Calculated properties

Calculations on a sheet of AgBrCl in Cm (2 layers) with r²SCAN+D3(BJ) (remark: doubtful) yield a work function of 6.53 eV. Calculations on a sheet of ZrTe2 (zirconium telluride) in P6_3mc, no. 186 (2L) with HSE12s (remark: doubtful: the result may have an error that comes from the set-up or the analysis) yield a work function of 4.98 eV. With r²SCAN+SOC, we obtain for a (100)-oriented surface of Rh2Ge (rhodium germanide) in Pnma, no. 62 (5.4 Å thick) a work function of 4.78 eV. Calculations on a (100) film of Ru4Ni3 (about 8 Å thick ({221} on the underlying cubic axes), with Rh for the outermost Ru) with DFT-r2SCAN yield a work function of 4.65 eV. With DFT-r2SCAN, we obtain for a (10-11)-oriented surface of Ta5Nb2Co6 intermetallic in R-3m, no. 166 (8.4 Å thick) a work function of 4.25 eV. Calculations on a (11-20) film of HgSnBi2 intermetallic (slab thickness ca. 9 Å, Miller indices {110} referred to the underlying cubic lattice) with DFT-r2SCAN yield a work function of 4.28 eV. With SCAN+rVV10, we obtain for the (001) surface of TiPdSi in Pnma (14.7 Å film) a work function of 4.04 eV. With SOGGA, we obtain for a (001)-oriented surface of LaAgZn2 intermetallic in Pnma, no. 62 (15.3 Å thick) a work function of 2.82 eV. With DFT-r2SCAN, we obtain for a (010)-oriented surface of Zr2ZnAl intermetallic in Amm2, no. 38 (8.4 Å thick) a work function of 3.32 eV. With DFT-HSE06, we obtain for the (100) surface of Fe4RhPd4 in I4/mmm (7.9 Å film) a work function of 4.21 eV. Calculations on a (10-10)-oriented surface of Hf2Zr7 intermetallic in P-62m, no. 189 (14.9 Å thick) with DFT-PBEsol yield a work function of 4.25 eV. With DFT-PBEsol, we obtain for a (10-11)-oriented surface of HfMn6Sn6 intermetallic in P6/mmm, no. 191 (12.2 Å thick) a work function of 4.42 eV. With DFT-r2SCAN, we obtain for the Ti4InGeN2 (11-20) surface in P-6m2, no. 187 (7.6 Å thick) a work function of 3.55 eV. Calculations on a (001)-oriented surface of Ir2NiO6 (iridium nickel oxide) in P4_2/mnm, no. 136 (4.6 Å thick) with DFT (LDA) (remark: doubtful) yield a work function of 5.21 eV. Calculations on a (101)-oriented surface of Hf5AlPb2 intermetallic in I4/mcm, no. 140 (4.9 Å thick) with DFT-PBEsol yield a work function of 4.27 eV. With DFT-PBEsol, we obtain for the (110) surface of RuCoGaGe in F-43m (4.2 Å film) a work function of 4.86 eV.